We ran DFT (PBEsol) on tetragonal Sr4CaCd (P4/mmm) and found that its DOS near E_F (about ±0.2 eV) is 1.202 states/eV per atom, its polycrystalline shear modulus in the Voigt-Reuss-Hill approximation is 8.14 GPa, its Hill-averaged Young's modulus is 20.92 GPa, its elastic modulus C11 is 29.84 GPa, its elastic modulus C12 is 6.86 GPa and its elastic modulus C13 is 13.98 GPa.
When rhombohedral CaPb2 (R-3m) is calculated with DFT (PBEsol), the DOS near E_F (about ±0.2 eV) is 0.225 states/eV per atom and the mean magnitude of the group velocity on the Fermi surface is 5.119 10⁵ m/s.
We ran WC on tetragonal CrFe3 (P4/mmm) and found that its DOS near E_F (about ±0.2 eV) is 1.041 states/eV per atom, its mean magnitude of the group velocity on the Fermi surface is 2.139 10⁵ m/s, its spin polarization near E_F is 35.82 %, its maximum atom-resolved spin moment is 2.433 Bohr magnetons and its ΔE relative to R-3m is -1.59 meV/atom.
When Ba3SrAu2O (C2/m) (+0.5% uniaxial strain along [010]) is calculated with r2SCAN meta-GGA, the DOS near E_F (about ±0.2 eV) is 0.746 states/eV per atom, the strain energy per atom is 0.015 meV/atom and the tension-positive uniaxial stress is 0.157 GPa.
We ran r2SCAN meta-GGA on monoclinic Co4PdCu (Cm) and found that its DOS near E_F (about ±0.2 eV) is 0.782 states/eV per atom, its spin polarization near E_F is -66.33 % and its maximum atom-resolved spin moment is 2.005 Bohr magnetons.
When orthorhombic V3TeSe (Cmcm) is calculated with OFR2 (remark: doubtful), the DOS near E_F (about ±0.2 eV) is 0.803 states/eV per atom.
We ran DFT (PBEsol) on orthorhombic Fe4PtNi (Cmmm) ((001) biaxial strain, ε = +0.8%) and found that its DOS near E_F (about ±0.2 eV) is 0.947 states/eV per atom, its spin polarization near E_F is -17.38 %, its maximum atom-resolved spin moment is 2.584 Bohr magnetons, its strain energy per atom is 0.418 meV/atom and its ⟨σ_∥⟩ (tension positive) is 0.989 GPa.
When tetragonal Sc2Rh4CdAl (P4/mmm) (lattice fixed to that of Sc2Rh4TlAl) is calculated with HSE06 hybrid DFT, the DOS near E_F (about ±0.2 eV) is 0.253 states/eV per atom.
When orthorhombic silver antimony telluride (Cmmm) is calculated with HSE06 hybrid DFT, the DOS near E_F (about ±0.2 eV) is 0.260 states/eV per atom and the mean magnitude of the group velocity on the Fermi surface is 8.900 10⁵ m/s.
When tetragonal CdMgSTe (I-4m2) (at a pressure of 4 GPa) is calculated with DFT (PBEsol), the DOS near E_F (about ±0.2 eV) is 0.105 states/eV per atom.
When tetragonal RuPdSi (P4/nmm) is calculated with TPSS, the DOS near E_F (about ±0.2 eV) is 0.973 states/eV per atom.
When tetragonal Fe4Ni3 (I4/mmm) ([001] axis strained uniaxially by -1.2%) is calculated with DFT (PBEsol) (remark: doubtful: the average over energy may be far from the value at the Fermi level itself, and can even change the other way), the DOS near E_F (about ±0.2 eV) is 0.929 states/eV per atom and the spin polarization near E_F is -17.71 %.
We ran BLYP on Fe5Zn (Cmmm) and found that its DOS near E_F (about ±0.2 eV) is 0.859 states/eV per atom, its spin polarization near E_F is -10.01 % and its maximum atom-resolved spin moment is 2.250 Bohr magnetons.
When orthorhombic Rh3Al (Pmmn) (lattice fixed to that of Cu3Al) is calculated with DFT (PBEsol), the DOS near E_F (about ±0.2 eV) is 0.777 states/eV per atom.
We ran HSE06 hybrid DFT on PbTe (Pm-3m) (at 4.5 GPa) and found that its DOS near E_F (about ±0.2 eV) is 0.468 states/eV per atom and its mean magnitude of the group velocity on the Fermi surface is 7.599 10⁵ m/s.
We ran MN12-SX on cubic tungsten (Fd-3m) ((001) biaxial strain, ε = +1.5%) and found that its DOS near E_F (about ±0.2 eV) is 0.853 states/eV per atom.
We ran rVV10 on tetragonal ZrNi2Si2 (I4/mmm) ((001) biaxial strain, ε = +1%) and found that its DOS near E_F (about ±0.2 eV) is 0.550 states/eV per atom.
We ran HISS on Hf3AlAs (Cmcm) and found that its DOS near E_F (about ±0.2 eV) is 0.454 states/eV per atom.
When orthorhombic TaCoNi2 (Amm2) is calculated with LDA (VWN), the DOS near E_F (about ±0.2 eV) is 0.405 states/eV per atom.
We ran MS2 on hexagonal hafnium nitride (P-62m) ((0001) biaxial strain, ε = -3%) (remark: doubtful: the average over energy may be far from the value at the Fermi level itself, and can even change the other way) and found that its DOS near E_F (about ±0.2 eV) is 0.481 states/eV per atom.
When Sr2FeTaO6 (P4/mmm) is calculated with r2SCAN+SOC, the DOS near E_F (about ±0.2 eV) is 0.144 states/eV per atom, the maximum atom-resolved spin moment is 3.994 Bohr magnetons and the maximum absolute local orbital moment is 0.032 Bohr magnetons.
When TiPd2Ag4 (C2/m) (+0.5% uniaxial strain along [010]) is calculated with r2SCAN meta-GGA, the DOS near E_F (about ±0.2 eV) is 0.449 states/eV per atom.
When tetragonal Sr2HfNbSe6 (P4/mmm) is calculated with DFT (PBEsol), the DOS near E_F (about ±0.2 eV) is 0.282 states/eV per atom.
We ran DFT (PBEsol) on TaTiMoPd (P4mm) (on the lattice of HfTiMoPd) and found that its DOS near E_F (about ±0.2 eV) is 0.809 states/eV per atom and its mean magnitude of the group velocity on the Fermi surface is 3.439 10⁵ m/s.
When Ag3Sn (Imm2) is calculated with DFT (PBEsol), the DOS near E_F (about ±0.2 eV) is 0.273 states/eV per atom, the mean magnitude of the group velocity on the Fermi surface is 10.39 10⁵ m/s and the ΔE relative to Pmmn is 44.89 meV/atom.
We ran r2SCAN meta-GGA on hexagonal Ti4AlSiC2 (P-6m2) and found that its DOS near E_F (about ±0.2 eV) is 0.372 states/eV per atom.
When SnGeCSi5 (P222) (+3% uniaxial strain along [001], other dimensions held) is calculated with r2SCAN meta-GGA, the DOS near E_F (about ±0.2 eV) is 0.119 states/eV per atom, the strain energy per atom is 8.646 meV/atom and the tension-positive uniaxial stress is 4.845 GPa.
When tetragonal Ag3BiSe4 (I-42m) is calculated with vdW-DF-cx, the DOS near E_F (about ±0.2 eV) is 0.567 states/eV per atom.
When trigonal MgLaNi2Sb2 (P-3m1) is calculated with mBEEF, the DOS near E_F (about ±0.2 eV) is 0.497 states/eV per atom.
We ran HSE06 hybrid DFT on tetragonal NbPt5Pd2 (I4/mmm) and found that its DOS near E_F (about ±0.2 eV) is 0.552 states/eV per atom.
We ran DFT-LDA on Zr3S2Se2Te2 (P-3m1) (+2% biaxial strain in the (0001) plane, other dimensions held) and found that its DOS near E_F (about ±0.2 eV) is 0.178 states/eV per atom.
We ran DFT-LDA on tetragonal Ti2MnFePt2Al2 (P-4m2) and found that its DOS near E_F (about ±0.2 eV) is 0.390 states/eV per atom, its spin polarization near E_F is 28.83 %, its maximum atom-resolved spin moment is 0.953 Bohr magnetons, its magnetocrystalline anisotropy energy (positive for an easy axis) is -0.016 meV/atom, its magnetocrystalline anisotropy energy density (positive for an easy axis) is -0.195 MJ/m³ and its orbital moment m_orb of the most strongly magnetic element is -0.013 Bohr magnetons.